First-principles data

hydroxylated monoclinic HfO2(-111), with 2.3 terminal OH and 2.3 bridging OH per nm², band of the O-H stretch of OH bonded to two Hf (one mode per cell) at the reacting site after the step O-MoF5* + H2O → O-MoF4(OH)* + HF (earlier: MoF6 binds at O-H and loses F as HF), 1.3 nm² cell by PBEsol (remark: such values missed their lab check in r2SCAN+rVV10; other bonds also changed, which the equation doesn't show; the product may have lower forms) => harm. freq. 3743 cm-1
antimony adatom on a single layer of GaSe in vacuum, with no substrate by dielectric-dependent range-separated hybrid r2SCAN (remark: the same atoms are lower as another defect; such values missed their lab check) => (0/-) defect level above the top of the valence band 3.26 eV, (0/-) defect level below the bottom of the conduction band 0.48 eV, defect level ε(0/-1) with respect to the vacuum level -3.53 eV
amorphous indium tin oxide (In:Sn = 9:1 in atomic ratio) with interstitial hydrogen, EF − E_CBM = 0, Δμ = 0 with respect to ½H2 by DD-PBE0 (remark: a learned potential made the glass; not checked against measurements) => std. dev. of formation energy over sites, q = +1 0.16 eV, intersite standard deviation of the energy of formation at charge -1 (hydride centres only at charge -1) 0.28 eV
near-interface N vacancy with incorporated F in the Si3N4/Si(001) stack, depth in a-Si3N4 = 3.7 Å, relative to interface 1 by HSE06 (remark: one site in one model; one charge is only metastable; this method missed its lab check) => thermodynamic transition level ε(+1/0) relative to the Si valence band maximum -0.66 eV
amorphous ternary oxide containing indium and gallium in a mole ratio of 2 to 1, O atom (bonded to 1 In and 2 Ga at 1.83 to 2.27 Å), no defects, quench #7 by HSE06 on r2SCAN geometries (remark: such values missed their lab check; a learned potential made the glass) => ¹⁷O quadrupole coupling C_Q (eQV_zz/h) 5.53 MHz
diamond cubic Si, N_Si–S_Si pair, N↑ − N↓ equivalent to 0 μB at q = +1 and 1 μB at q = 0 by HISS (remark: depends on the cell's size; such values missed their lab check) => Franck-Condon photoionization energy for electron release from charge 0 0.08 eV, vertical emission energy for radiative capture of a hole by the defect in charge state 0 1.34 eV, E_opt (vertical), hole photoionization to the valence band from charge +1 1.38 eV
α-GaN, Al_Ga–Si_Ga pair, charge +1, Cs symmetry, local vibrational mode: the 6th highest of 9 found about its light atoms, in a phonon gap by r2SCAN (remark: further local modes may be missing) => kinetic energy distribution (KED) fraction for the 3rd most contributing of 3 N atoms located 1.78 Å from the defect Si 0.02, vibration angle of the defect's Si atom with respect to the c-axis 90 degrees
SnO2 with an amorphous structure, one H2 molecule, at one cell's bottleneck, in a ring of 4 Sn and 4 O atoms, centred 1.57 Å from the nearest atom of the undisturbed glass, closest contact H to O 1.82 Å by transition-state theory on r2SCAN+rVV10 (remark: not checked against measurements; a learned potential made the glass; bonds of the glass change; for the intact gas, which may also react with the glass; uncertain by an order of magnitude or more; a real film may be far more permeable) => log10 P at 25 °C for that cell (dilute-gas permeability P in mol/(m·s·Pa)) -49.1, log10 P at 200 °C for that cell (dilute-gas permeability P in mol/(m·s·Pa)) -36.0, log10 P at 400 °C for that cell (dilute-gas permeability P in mol/(m·s·Pa)) -29.3
reaction Ir(Cp)* + O* → Ir* + cyclo[CH(O)CHCHCHCH]* on Ir(100) by harmonic transition-state theory on rev-vdW-DF2 (remark: this method missed its lab check on barriers; the saddle is only one stage's, and another may be higher; DFT didn't follow the whole path; the saddle is mainly another motion than the bond's breaking) => log10 of the forward reaction rate per site in s⁻¹ at unit coverages and 200 °C -8.4, log10 of the forward reaction rate per site in s⁻¹ at unit coverages and 300 °C -5.0, log10 of the forward reaction rate per site in s⁻¹ at unit coverages and 400 °C -2.5, log10 of the reverse rate coefficient in s⁻¹ per surface site at 300 °C, for unit coverages of the reacting species 2.2
Co2Si [Pnma], antisite disorder, long-range order parameter 0.51, where 1 is ordered and 0 random, begun with parallel moments by PBEsol (remark: a cell changed shape, which a film might not allow) => r.m.s. atomic displacement √⟨u²⟩ relative to the lattice sites 0.37 angstrom, largest principal strain against the perfect crystal at equal volume, in any cell, uncertain by up to 2 points 6.1 %
ordered Hf0.5Zr0.5O2 [Pc, no. 7], Al_Zr–W_Hf pair, polar orthorhombic phase, Hf and Zr in alternate (001) planes, charge -3, spin 1, about C1 symmetry, nucleus: O with 1 Al at 1.83 Å, 1 W at 2.09 Å and 1 Zr at 2.12 Å, 2.09 Å from the atom with the most spin by DD-PBE0 on HSE06 geometries => ¹⁷O A_iso -4.79 MHz, anisotropic part b of the ¹⁷O hyperfine interaction (A∥ = a_iso + 2b) -4.59 MHz, spin density integrated over the atom's Voronoi cell 0.104 electrons
Cu2O [Pn-3m, no. 224], H_i center, net magnetization 0 μB (q = +1), 1 μB (q = 0), metastable geometry for q = 0 by HISS (remark: one vibration describes it poorly; from an extrapolated curve; such barriers missed their lab check, and real ones can be far lower) => Marcus barrier for conduction-band electron capture by the +1 charge state 0.03 eV, ΔEb for h⁺ capture (Marcus), initial charge state 0 0.32 eV
the reaction Sc(N(CH3)2)3* → Sc(N(CH3)2)2* + N(CH3)2* on Sc/Si-terminated ScSi(010) (axes c < a < b) by r2SCAN+rVV10//rev-vdW-DF2 (remark: the same calculation in rev-vdW-DF2 missed its lab check) => reaction barrier measured from the adsorbed reactant 1.04 eV, apparent activation barrier, referenced to the gas-phase reactant -3.03 eV
amorphous ternary oxide containing gallium and zinc in a mole ratio of 1 to 2, Zn atom (with a share of the trapped electrons; neighbours O at 2.01 and 2.05 Å; nearest metal Zn at 2.43 Å; 2.66 Å from the defect) at interstitial H (charge -1; as a hydroxyl; nearest metals Ga at 2.5 Å, Zn at 2.6 Å, Ga at 2.7 Å, Zn at 2.7 Å and Zn at 2.7 Å) by LAK on r2SCAN geometries (remark: such values missed their lab check; a learned potential made the glass; metals trap two of the electrons, and in HSE06 such forms are almost never as stable as charge +1) => zinc-67 quadrupolar coupling C_Q 33.9 MHz, asymmetry parameter of the nuclear quadrupole interaction 0.24
amorphous ternary oxide containing indium and gallium in a mole ratio of 1 to 1, Ga atom (bonded to 4 O; 3.89 Å from the defect) at interstitial H (charge -1; as a hydroxyl; nearest metals Ga at 2.4 Å, In at 2.7 Å, In at 2.8 Å, Ga at 3.0 Å and Ga at 3.1 Å) by r2SCAN (remark: not checked against measurements; a learned potential made the glass; it may ionize in a larger cell; metals trap two of the electrons, and in HSE06 such forms are almost never as stable as charge +1; without the cell's charged background, about 0.2 eV higher per unit of positive charge; with the core hole its sign may differ) => initial-state gallium 1s core-electron binding energy minus its mean value in the film without defects 0.36 eV, initial-state chemical shift of the Ga 1s XPS binding energy from the same atom's defect-free value 0.06 eV
amorphous In-Ga oxide (In:Ga = 1:5), O atom (bonded to 3 Ga at 1.80 to 2.00 Å), defect-free, quenched sample 7 by r2SCAN (remark: such values missed their lab check; a learned potential made the glass) => ¹⁷O quadrupole coupling C_Q (eQV_zz/h) 5.32 MHz, asymmetry parameter of the nuclear quadrupole interaction 0.22
the reaction MoO2Cl2* → MoOCl2* + O* on Si-terminated Mo3Si(110) precovered with 14.8 H per nm², 1.35 nm² cell by RPBE//rev-vdW-DF2 (remark: the layer rearranges into a higher form than its reference, and a lower one may exist; an adsorbed state may be short-lived; a lower path, on which other bonds change too, may exist) => reaction barrier measured from the adsorbed reactant 0.87 eV
A-type La2O3, Co_La center, μi = μi(pure element) for every species by rev-vdW-DF2 with HSE06 band edges (remark: not checked against measurements) => defect formation energy at mid-gap 7.32 eV, q minimizing the formation energy E_f(q) at EF = Eg/2 above the VBM -1 e
HCOOH on Ru(0001) precovered with C(CH2)3 (trimethylenemethane) at 2.9 per nm², 1.02 nm² cell, tmm: trimethylenemethane by rev-vdW-DF2 => smallest bond length between O of the adsorbate and Ru of the surface 2.09 angstrom, smallest bond length between C of the adsorbate and Ru of the surface 2.14 angstrom, longest O–C bond in the adsorbed species 1.51 angstrom, C–H bond length in the adsorbate 1.11 angstrom, O–H bond length in the adsorbate 0.98 angstrom
an O vacancy holding one H in amorphous In-Zn oxide (In:Zn = 5:1), charge 0, with H bonded to In at 1.86 Å, In at 2.17 Å, In at 2.43 Å, and 2.88 Å from the nearest O by r2SCAN (remark: a learned potential made the glass) => net charge on H by Bader partitioning -0.49 e
monoclinic As2Se3, W_As center, at the 4e position coordinated by 3 Se atoms, mean bond length 2.43 Å, using elemental reservoirs by HSE06 (remark: a lower state may be missing; a hybrid suits this metal reservoir poorly; not checked against measurements) => defect formation energy at mid-gap 1.73 eV, q minimizing the formation energy E_f(q) at EF = Eg/2 above the VBM 0.00 e, E_f(q = +2, EF = E_VBM) 0.42 eV, E_f(q = +1, EF = E_VBM) 1.01 eV, E_f(q = 0, EF = E_VBM) 1.73 eV, E_f(q = -1, EF = E_VBM) 3.16 eV
quartz (SiO2) [P3221, no. 154], Ag_Si center, dopant-favourable growth limit, (Δμ_Ag, Δμ_Si) = (0, -6.86) eV with respect to the elements by r2SCAN with HSE06 band edges (remark: not converged with the cell's size; an unsure finite-size correction; not checked against measurements) => E_f(q = +3, EF = E_VBM) 3.24 eV
polar orthorhombic (Pca21) Hf0.75Zr0.25O2 with Si on 6.25% of the cation sites, stress-free, one quasi-random Hf23Zr7Si2O64 cell, uniform polarization reversal with oxygen crossing the cation planes, through Pbcm by r2SCAN+rVV10 => mean distance moved by the anions relative to the cations 0.825 angstrom, path-averaged effective charge of an anion -2.04 e
amorphous oxide with a metal composition of In:Ga:Zn = 3:1:1, O atom (bonded to 3 In; to 4 In without the defect; 2.68 Å from the defect) at an O vacancy holding one H (charge -1; as H on metal; the missing O was bonded to 2 In and 2 Zn; nearest metals Zn at 1.7 Å, In at 2.2 Å, Zn at 2.3 Å, In at 2.6 Å and Zn at 3.7 Å) by r2SCAN (remark: not checked against measurements; a learned potential made the glass; it may ionize in a larger cell; metals trap two of the electrons, and in HSE06 such forms are almost never as stable as charge +1; without the cell's charged background, about 0.2 eV higher per unit of positive charge; with the core hole its sign may differ) => initial-state oxygen 1s core-electron binding energy minus its mean value in the film without defects -0.62 eV, initial-state chemical shift of the O 1s XPS binding energy from the same atom's defect-free value -0.73 eV
4H-SiC [P63mc, no. 186], Ta_i center, 4H polytype, +3 charge state, defect concentration 1×10²⁰ cm⁻³, free-carrier scattering neglected by PBEsol (partly with r2SCAN force constants) + T-matrix and Boltzmann transport (remark: the same calculation in r2SCAN missed its lab check on dopants that give free carriers; the defect's scattering is probably a little low; from a small supercell, whose images affect the defect strongly) => average inverse relaxation time for phonon-defect scattering at 2 THz 6.5 ns⁻¹, average inverse relaxation time for phonon-defect scattering at 3 THz 160 ns⁻¹, average inverse relaxation time for phonon-defect scattering at 4 THz 410 ns⁻¹, average inverse relaxation time for phonon-defect scattering at 6 THz 160 ns⁻¹, average inverse relaxation time for phonon-defect scattering at 8 THz 180 ns⁻¹, average inverse relaxation time for phonon-defect scattering at 12 THz 210 ns⁻¹
surface step MoOCl3* + H* → MoOCl2* + HCl* on an Mo(110) slab carrying 10.7 preadsorbed H atoms per nm², simulation cell of 1.12 nm² in the surface plane by r2SCAN+rVV10//rev-vdW-DF2 (remark: the same calculation in rev-vdW-DF2 missed its lab check on clean surfaces' barriers; it may split as it lands; the barrier may be too high, as the path starts above the reactants' lowest state; the path's real top is probably higher; only an estimate, as no saddle converged) => Ea relative to separately adsorbed reactants 2.62 eV
Bi_Ti substitutional defect in amorphous Ru50Ti50, mean across local environments, one per site by r2SCAN (remark: a learned potential made the glass) => electrons lost by Bi according to Bader charge analysis -0.19 e, Bader volume of Bi 20.8 Å3, atomic magnetic moment of Bi 0 μ_B, dNN of Bi 2.68 angstrom
β-Si3N4, Mg_Si–P_Si pair, charge +1, spin 1, about C1 symmetry, nucleus: P with 4 N at 1.57 to 1.69 Å, part of the defect, 3.58 Å from the atom with the most spin by HSE06 => spin density integrated over the atom's Voronoi cell 0.001 electrons, p-orbital spin population in the atom's PAW sphere -0.001 electrons, d contribution to the site's PAW-sphere spin magnetisation 0.001 electrons
ZrC [Fm-3m, no. 225], germanium diffusing by the vacancy mechanism, substitutional on the C site, paired with V_C by optB86b-vdW on r2SCAN geometries (remark: not checked against measurements; activation energies built on it missed their lab check) => 3D migration barrier 3.08 eV, E_saddle,max (solute hops) − E_min (solute–vacancy pair) 3.04 eV
zircon (ZrSiO4), La_Zr–N_O pair, charge +1, spin 1/2, about C1 symmetry, nucleus: O with 1 Si at 1.60 Å and 2 Zr at 2.12 to 2.50 Å, 2.28 Å from the atom with the most spin by HSE06 (remark: a lower, rearranged state exists) => ¹⁷O A_iso -27.5 MHz, anisotropic part b of the ¹⁷O hyperfine interaction (A∥ = a_iso + 2b) -19.5 MHz, electric quadrupole interaction constant eQV_zz/h of O-17 3.53 MHz, nuclear quadrupole coupling asymmetry η 0.54, spin density integrated over the atom's Voronoi cell 0.110 electrons, l = 0 projected spin population in the atom's PAW sphere 0.004 electrons
near-interface oxygen vacancy in the Al2O3/In-terminated InP(001) stack, 5.8 Å into the amorphous Al2O3 from interface 1, the upper cation-terminated (001) face of InP against Al2O3, at a site bonded to 3 Al by HSE06 (remark: one site in one model; one charge is only metastable; a nearby site is lower; a lower state of another sort isn't counted; not converged with the cell's size; a lower structure may be missing; this method missed its lab check; includes rebonding) => mass-weighted atomic displacement on charge capture or emission, ΔQ (+2/0) 17.2 amu^½ Å
non-polar orthorhombic (Pbcn) HfO2 with Sc on 9.38% of the cation sites and V on 9.38% of the cation sites, stress-free, one quasi-random Hf26Sc3V3O64 cell by r2SCAN+rVV10 => ECN of Sc 5.7, mean Sc bond length 2.094 angstrom, ECN of Hf 5.7, mean Hf bond length 2.072 angstrom, ECN of V 4.9, mean V bond length 1.841 angstrom